First-principles data

Q: What does HSE06 at r²SCAN's lattice give for a substitutional silicon impurity at the gallium site next to a vacant gallium site in beta-gallium oxide (C2/m) (q = -2 e, Ga site (CN = 4), 1̄ (Ci) site symmetry, approximately C2h)?
A: The mean distance from Si to 2 O neighbours (for the defect's Si) is 1.743 Å.

Q: What does DFT-r2SCAN give for a substitutional fluorine impurity at the oxygen site next to a substitutional silicon impurity at the lanthanum site in hexagonal lanthanum oxide (q = 0 e, O site (CN = 4), C1 symmetry, approximately Cs)?
A: The mean distance from Si to 2 O neighbours (for the defect's Si) is 1.727 Å, the mean distance from F to 3 La neighbours (for the defect's F) is 2.469 Å and the net spin moment is 0 μB.